Compound	Space group	Case	Functional	Remark	Result
Cd2Pb3S3Se2	Imm2	in the unit cell of Cd2Hg3S3Se2	r²SCAN	-	mean distance to the nearest neighbour 2.542 Å; mean distance from the Pb site to its 4 nearest neighbours 2.706 Å
LaLiO2	R-3m	-	GGA-PBEsol	doubtful: the cell is unstable against strain in DFT	elastic constant C11 176.8 GPa; elastic constant C12 85.28 GPa; elastic constant C13 38.45 GPa; elastic constant C33 61.02 GPa; elastic constant C44 24.61 GPa
C2GaW3	P63/mmc	-	CHGNet 0.3.0 (machine-learned potential)	-	volume 12.6 Å³/atom
Cl6InY	C2/c	-	Hartree-Fock	-	calculated band gap 12.50 eV
K2BaIrO4	I-4m2	+2% biaxial strain in the (001) plane, other dimensions held	HSE	doubtful: two programs disagree under PBEsol	calculated band gap 2.41 eV
Nb7Co6	R-3m	+1.5% uniaxial strain along [11-20]	r²SCAN	-	density of states within about 0.4 eV of the Fermi level 1.009 states/eV per atom; energy relative to the unstrained cell 2.717 meV/atom; uniaxial stress, positive in tension 4.482 GPa
HfMnO4	P21/c	-	HSE	-	calculated smallest direct gap 2.374 eV; largest spin moment on one atom 2.939 μB
AgIn2Ni2Pd	Cmmm	-	GGA-PBEsol	-	volume 17.5 Å³/atom
MnFeCo3PtNi2	P2/m	-	PBEsol+SOC	-	density of states within about 0.2 eV of the Fermi level 1.129 states/eV per atom; largest spin moment on one atom 2.927 μB; largest orbital moment on one atom, in size 0.070 μB
C4H8N3O4As	P1	at 1 GPa	r2SCAN+D3(BJ)	doubtful	mean electron effective mass 4.33 m_e
high-temperature hexagonal Al2BaO4	-	under biaxial strain of +2.4% in the (0001) plane	mBJ	doubtful	hole mass (harmonic mean over directions) 3.175 m_e
CoMoAs2	P63/mmc	-	r²SCAN	-	density of states within about 0.2 eV of the Fermi level 0.493 states/eV per atom; shear modulus (Hill average) 104.1 GPa; Young's modulus (Hill average) 263.0 GPa; elastic constant C11 282.1 GPa; elastic constant C12 118.4 GPa; elastic constant C13 133.2 GPa
Fe4Pt	I4/m	magnetic ordering: 120° spiral	DFT-LDA	-	net magnetic moment 0.00 μB/atom
Co4NiRu	P3m1	-	MACE-MPA-0 (machine-learned potential)	-	volume 11.5 Å³/atom
MnPt6Rh2	C2/m	in the unit cell of MnRh2Ni6	HSE	-	net magnetic moment 0.49 μB/atom
LiSb3O4Br2	Amm2	-	B1WC	-	calculated band gap 2.55 eV